Computed values

Task: estimate the HSE06 result for the Ta_Se defect in CuO4Se (C2/c) (1 of 6 replaced).
Answer: calculated electronic gap between occupied and empty levels 0.102 eV, total magnetic moment per cell 5 Bohr magnetons and highest spin magnetic moment among all atomic sites 0.769 Bohr magnetons

Task: estimate the LDA result for Ag3Co2CuSn2 (R-3m).
Answer: electronic density of states near the Fermi level (within about 0.4 eV) 0.641 states/eV per atom

Task: estimate the r²SCAN-L result for the neutral Va_N defect (next to 3 W and 3 Zr) in N4NbW2Zr (P-6m2) (32-atom supercell).
Answer: electronic density of states near the Fermi level (within about 0.4 eV) 0.333 states/eV per atom

Task: estimate the optB86b-vdW result for a neutral Ag-on-Pt antisite in LaPt2Ag3 (P6/mmm) (36-atom cell).
Answer: electronic density of states near the Fermi level (within about 0.4 eV) 0.380 states/eV per atom

Task: estimate the r²SCAN result for a neutral Ga vacancy (next to 6 Ga, 3 Nb and 3 Zr) in Zr3NbGa2C2 (P3m1) (32-atom cell).
Answer: average displacement of first-nearest-neighbor atoms away from the defect site -0.013 Å and maximum host-atom displacement 0.082 Å

Task: estimate the OFR2 result for the neutral Va_Pt defect (10-fold site) in Ca2Pt6Si3 (P31m) (33-atom supercell).
Answer: electronic density of states near the Fermi level (within about 0.4 eV) 0.397 states/eV per atom

Q: What does r²SCAN give for a (11-20)-oriented surface of CdPb4S3Se2 (R3m) (slab thickness = 8.3 Å)?
A: The calculated direct band gap is 1.906 eV.

Q: What does r²SCAN give for the neutral Va_La defect in LaPd2Sc (P4/mmm) (32-atom cell, chemical potentials of the pure elements)?
A: The formation energy is 0.7 eV.

Task: estimate the PBEsol result for the (010) surface of Ag2ClBr (Fmm2) (11.8 Å film).
Answer: E_vac − E_VBM 6.0 eV

Q: What does LDA give for a (11-20)-cut slab of BaGe2YZn2 (thickness t ≈ 8 Å (ordered-cell indices), Hg substitution at the outermost Zn sites)?
A: The work function Φ is 3.3 eV.

Task: estimate the BEEF-vdW result for η-Fe5Si3.
Answer: electronic density of states near the Fermi level (within about 0.4 eV) 0.863 states/eV per atom, spin polarization near the Fermi level -38.13 % and highest spin magnetic moment among all atomic sites 1.765 Bohr magnetons
When it is measured, the ordered moment is 1.05 μB (Mn5Si3 type, for Fe, one of two inequivalent Fe sites).

Q: What does HSE06 give for Sc7AlN8 (Pmmm)?
A: The calculated max. energy gap near EF is 1.076 eV and the calculated electronic gap between occupied and empty levels is 1.076 eV.

Q: What does EV93 give for NiSi2Zr2 (C2/m)?
A: The electronic density of states near the Fermi level (within about 0.2 eV) is 0.591 states/eV per atom.

Task: estimate the HSE06 result for the In_Hf defect in GeHf2 (I4/mcm) (1 of 16 replaced).
Answer: electronic density of states near the Fermi level (within about 0.4 eV) 0.352 states/eV per atom

Task: estimate the PET-MAD-S 1.6 (machine-learned potential) result for a (001)-oriented surface of Br4Cl2TeTl2 (C2/m) (slab thickness = 12.1 Å).
Answer: surface energy per unit area 0.1 J m⁻²

Q: What does HSE06+D3 give for a sheet of BiRhBr6 (C2) (2 layers)?
A: The E_vac − E_VBM is 7.1 eV.

Task: estimate the PET-OMat-S (machine-learned potential) result for the Te_Ge defect (site 2 of 2) in GeS2 (Fdd2) (1 of 12 replaced).
Answer: substitutional energy 1.9 eV

Q: What does BEEF-vdW give for the Na_Mg defect in F6MgPd (R-3) (1 of 4 replaced)?
A: The total magnetic moment per cell is 1 Bohr magnetons and the highest spin magnetic moment among all atomic sites is 0.125 Bohr magnetons.

Q: What does r²SCAN+rVV10 give for Co substituting for Ge in TaGe2 (P3212) (1 in 18)?
A: The electronic density of states near the Fermi level (within about 0.4 eV) is 0.311 states/eV per atom, the spin polarization near the Fermi level is -9.10 %, the total magnetic moment per cell is 1.746 Bohr magnetons and the highest spin magnetic moment among all atomic sites is 1.717 Bohr magnetons.

Task: estimate the r²SCAN+D3(BJ)-ATM result for CuSnZr (P6_3mc).
Answer: mean atomic volume 19 Å³/atom

Q: What does PBEsol give for the Eu_Sr defect in AlAu4Sn3Sr2 (P-4m2) (1 of 6 replaced)?
A: The electronic density of states near the Fermi level (within about 0.4 eV) is 0.576 states/eV per atom, the spin polarization near the Fermi level is 32.65 %, the total magnetic moment per cell is 6.891 Bohr magnetons and the highest spin magnetic moment among all atomic sites is 6.827 Bohr magnetons.

Q: What does OFR2 give for CaGe2O5 (Pbam)?
A: The calculated band gap is 3.1 eV.

Q: What does optPBE-vdW give for MoS3Te9W5 (Cm) (distant dopant pair) (remark: doubtful: it includes the strain energy of another functional's geometry)?
A: The pair binding energy (negative = bound) is -0.002 eV.

Task: estimate the r²SCAN result for La2P2SSe (Pnma).
Answer: mass density 5.139 g cm⁻³, mean nearest-neighbour distance 2.709 Å, a-axis lattice constant 5.818 Å, b 5.698 Å, lattice parameter c 17.58 Å and mean interatomic distance between sulfur and its 5 nearest neighbouring atoms 3.012 Å